First-principles data

## BN [P-6m2], sheet, 4 layers
DFT (LDA) results
harmonic mean of the directional hole effective masses: 0.896 m_0

## RbCsAs2O4 [Pmc21, orthorhombic]
DFT-r2SCAN results
harmonic mean of the directional hole effective masses: 3.355 m_0
ΔE_mix vs. Pbcm RbAsO2 and Pbcm CsAsO2: 6.401 meV per atom